When the (101) face of ZnCu2CaBa2O6 (P4/mmm) (7.3 Å slab) is calculated with HSE12s, the work function φ is 4.04 eV.